DFT results

## NbW2Si6 (C2/m), (001) surface, 9.0 Å film
DFT-PBE results
work function φ: 4.2 eV

## delta-WN(112̄0) surface, 8.6 Å film
WC results
work function φ: 4.3 eV
lab value: WN (phase not stated): work function 5 eV (capacitor top electrode material)

## Co₂NiSi₆(112̄0) surface (P3̄m1), 5.6 Å film
DFT-PBEsol results
work function φ: 4.9 eV

## PtGe₂(001) surface (Pnnm), 4.4 Å film
DFT (r2SCAN) results
work function φ: 4.8 eV